First-principles data

We ran HSE06 on the complex formed by a vanadium dopant on a silicon site and a carbon-on-silicon antisite in 4H-SiC (4H polytype, charge 0, spin 1/2, on the quasi-cubic site of Si and the quasi-cubic site of Si, about C1 symmetry, nucleus: V with 4 C at 1.96 to 1.99 Å, part of the defect and with the most spin) (remark: transition-metal guests' couplings missed their lab check; the orbital term is left out, and may be large) and found that its principal ⁵¹V hyperfine value (smallest in size) is -98.6 MHz, its principal ⁵¹V hyperfine value (middle in size) is 121 MHz, its principal ⁵¹V hyperfine value (largest in size) is -183 MHz and its core-polarization part of the isotropic ⁵¹V hyperfine coupling is -252 MHz.